Simulation summary

RbAuBr₃ (C2/m); HSE06 + spin-orbit coupling; σ/τ (undoped, best-conducting axis, 600 K): 0.013 ×10¹⁸ per Ω m s; σ/τ (undoped, best-conducting axis, 900 K): 0.26 ×10¹⁸ per Ω m s; undoped σ/τ along the second-best conducting axis at 600 K: 0.0093 ×10¹⁸ per Ω m s; undoped σ/τ along the second-best conducting axis at 900 K: 0.17 ×10¹⁸ per Ω m s; σ/τ (no doping, third principal direction, T = 600 K): 0.00065 ×10¹⁸ per Ω m s; σ/τ (no doping, third principal direction, T = 900 K): 0.012 ×10¹⁸ per Ω m s
bismuth telluroiodide (P3m1); r²SCAN + spin-orbit coupling (remark: The undoped crystal's own electrons and holes change the coefficient by 10 μV/K or more up to 10¹⁹ per cm³ at 600 K and up to 10¹⁹ at 900 K, and the second set's often at heavier doping and lower temperature too. Those values, of which some even have their sign reversed, hang on the gap, and on giving electrons and holes the same relaxation time. r2SCAN usually makes a gap too narrow. HSE06 gives these bands a gap of 0.44 eV); intrinsic σ/τ along the a axis at room temperature: 0.0027 ×10¹⁸ per Ω m s; intrinsic σ/τ along the a axis at 600 K: 0.19 ×10¹⁸ per Ω m s; intrinsic σ/τ along the a axis at 900 K: 1.0 ×10¹⁸ per Ω m s; intrinsic σ/τ along c at room temperature: 0.00070 ×10¹⁸ per Ω m s; intrinsic σ/τ along c at 600 K: 0.045 ×10¹⁸ per Ω m s; intrinsic σ/τ along c at 900 K: 0.22 ×10¹⁸ per Ω m s
MgAl2Si2 (P-3m1); HSE06 + spin-orbit coupling; intrinsic electrical conductivity divided by the relaxation time at room temperature: 52 ×10¹⁸ per Ω m s; intrinsic electrical conductivity divided by the relaxation time at 600 K: 58 ×10¹⁸ per Ω m s; intrinsic electrical conductivity divided by the relaxation time at 900 K: 67 ×10¹⁸ per Ω m s
RbSb₂Se₄ (P-1); r²SCAN + spin-orbit coupling (remark: The undoped crystal's own electrons and holes change the coefficient by 10 μV/K or more up to 10¹⁸ per cm³ at 900 K, and the second set's often at heavier doping and lower temperature too. Those values hang on the gap, and on giving electrons and holes the same relaxation time. r2SCAN usually makes a gap too narrow. HSE06 gives these bands a gap of 1.56 eV); intrinsic electrical conductivity divided by the relaxation time at 600 K: 6.5e-05 ×10¹⁸ per Ω m s; intrinsic electrical conductivity divided by the relaxation time at 900 K: 0.0055 ×10¹⁸ per Ω m s
SnGe₃Te₄ (Pmn2₁); r²SCAN + spin-orbit coupling (remark: The undoped crystal's own electrons and holes change the coefficient by 10 μV/K or more up to 10¹⁸ per cm³ at 600 K and up to 10¹⁹ at 900 K, and the second set's often at heavier doping and lower temperature too. Those values hang on the gap, and on giving electrons and holes the same relaxation time. r2SCAN usually makes a gap too narrow. HSE06 gives these bands a gap of 0.64 eV); intrinsic σ/τ along c at room temperature: 6.9e-05 ×10¹⁸ per Ω m s; intrinsic σ/τ along c at 600 K: 0.030 ×10¹⁸ per Ω m s; intrinsic σ/τ along c at 900 K: 0.37 ×10¹⁸ per Ω m s
SrMgSn (Pnma); r²SCAN + spin-orbit coupling (remark: The undoped crystal's own electrons and holes change the coefficient by 10 μV/K or more up to 10¹⁹ per cm³ at 300 K, up to 10²⁰ at 600 K and up to 10²⁰ at 900 K, and the second set's often at heavier doping and lower temperature too. Those values, of which some even have their sign reversed, hang on the overlap, and on giving electrons and holes the same relaxation time. r2SCAN can close a real gap. HSE06 gives these bands no gap); intrinsic σ/τ along c at room temperature: 1.5 ×10¹⁸ per Ω m s; intrinsic σ/τ along c at 600 K: 4.6 ×10¹⁸ per Ω m s; intrinsic σ/τ along c at 900 K: 8.9 ×10¹⁸ per Ω m s
ZnSe (R3m); r²SCAN + spin-orbit coupling; intrinsic electrical conductivity divided by the relaxation time at 900 K: 6.8e-05 ×10¹⁸ per Ω m s
PdAu2F6 (P-1); r²SCAN + spin-orbit coupling (remark: The undoped crystal's own electrons and holes change the coefficient by 10 μV/K or more up to 10²⁰ per cm³ at 600 K and up to 10²¹ at 900 K, and the second set's often at heavier doping and lower temperature too. Those values, of which some even have their sign reversed, hang on the gap, and on giving electrons and holes the same relaxation time. r2SCAN usually makes a gap too narrow. HSE06 gives these bands a gap of 1.90 eV; The holes are so heavy that they may hop rather than move in bands, which the calculation assumes); σ/τ (undoped, best-conducting axis, 300 K): 0.00069 ×10¹⁸ per Ω m s; σ/τ (undoped, best-conducting axis, 600 K): 0.27 ×10¹⁸ per Ω m s; σ/τ (undoped, best-conducting axis, 900 K): 2.2 ×10¹⁸ per Ω m s; undoped σ/τ along the second-best conducting axis at room temperature: 0.00023 ×10¹⁸ per Ω m s; undoped σ/τ along the second-best conducting axis at 600 K: 0.088 ×10¹⁸ per Ω m s; undoped σ/τ along the second-best conducting axis at 900 K: 0.73 ×10¹⁸ per Ω m s
La₅GaTe₈ (I-4); r²SCAN + spin-orbit coupling (remark: The undoped crystal's own electrons and holes change the coefficient by 10 μV/K or more up to 10¹⁸ per cm³ at 900 K, and the second set's often at heavier doping and lower temperature too. Those values hang on the gap, and on giving electrons and holes the same relaxation time. r2SCAN usually makes a gap too narrow. HSE06 gives these bands a gap of 1.38 eV); intrinsic σ/τ along the a axis at 600 K: 0.00010 ×10¹⁸ per Ω m s; intrinsic σ/τ along the a axis at 900 K: 0.0074 ×10¹⁸ per Ω m s; intrinsic σ/τ along c at 600 K: 3.7e-05 ×10¹⁸ per Ω m s; intrinsic σ/τ along c at 900 K: 0.0030 ×10¹⁸ per Ω m s
MgZrN₂ (R-3m); r²SCAN + spin-orbit coupling; intrinsic electrical conductivity divided by the relaxation time at 900 K: 0.0025 ×10¹⁸ per Ω m s
Cu2CdSnSeS3 (Cm); HSE06 + spin-orbit coupling; σ/τ (undoped, best-conducting axis, 600 K): 0.00041 ×10¹⁸ per Ω m s; σ/τ (undoped, best-conducting axis, 900 K): 0.018 ×10¹⁸ per Ω m s; undoped σ/τ along the second-best conducting axis at 600 K: 0.00038 ×10¹⁸ per Ω m s; undoped σ/τ along the second-best conducting axis at 900 K: 0.017 ×10¹⁸ per Ω m s; σ/τ (no doping, third principal direction, T = 600 K): 0.00035 ×10¹⁸ per Ω m s; σ/τ (no doping, third principal direction, T = 900 K): 0.016 ×10¹⁸ per Ω m s
HgZnS₂ (P-4m2); HSE06 + spin-orbit coupling; intrinsic σ/τ along the a axis at 900 K: 0.00043 ×10¹⁸ per Ω m s; intrinsic σ/τ along c at 900 K: 0.00039 ×10¹⁸ per Ω m s
TiFeRhAl (F-43m); HSE06 + spin-orbit coupling; intrinsic electrical conductivity divided by the relaxation time at 900 K: 0.0096 ×10¹⁸ per Ω m s
Cu₂CdGeSe₃S (Cm); r²SCAN + spin-orbit coupling (remark: The undoped crystal's own electrons and holes change the coefficient by 10 μV/K or more up to 10¹⁹ per cm³ at 600 K and up to 10²⁰ at 900 K, and the second set's often at heavier doping and lower temperature too. Those values, of which some even have their sign reversed, hang on the gap, and on giving electrons and holes the same relaxation time. r2SCAN usually makes a gap too narrow. HSE06 gives these bands a gap of 0.97 eV); intrinsic electrical conductivity divided by the relaxation time at room temperature: 0.0062 ×10¹⁸ per Ω m s; intrinsic electrical conductivity divided by the relaxation time at 600 K: 0.26 ×10¹⁸ per Ω m s; intrinsic electrical conductivity divided by the relaxation time at 900 K: 1.1 ×10¹⁸ per Ω m s
Bi4Ti3O12 (I4/mmm); r²SCAN + spin-orbit coupling; intrinsic electrical conductivity divided by the relaxation time at 900 K: 0.00031 ×10¹⁸ per Ω m s
NdRuAsO (P4/nmm); r²SCAN + spin-orbit coupling (remark: The undoped crystal's own electrons and holes change the coefficient by 10 μV/K or more up to 10²¹ per cm³ at 300 K, up to 10²¹ at 600 K and up to 10²¹ at 900 K, and the second set's often at heavier doping and lower temperature too. Those values hang on the overlap, and on giving electrons and holes the same relaxation time. r2SCAN can close a real gap. In the DFT code and without spin-orbit coupling, HSE06 gives these bands no gap); intrinsic σ/τ along the a axis at room temperature: 210 ×10¹⁸ per Ω m s; intrinsic σ/τ along the a axis at 600 K: 200 ×10¹⁸ per Ω m s; intrinsic σ/τ along the a axis at 900 K: 200 ×10¹⁸ per Ω m s; intrinsic σ/τ along c at room temperature: 1.9 ×10¹⁸ per Ω m s; intrinsic σ/τ along c at 600 K: 2.0 ×10¹⁸ per Ω m s; intrinsic σ/τ along c at 900 K: 2.2 ×10¹⁸ per Ω m s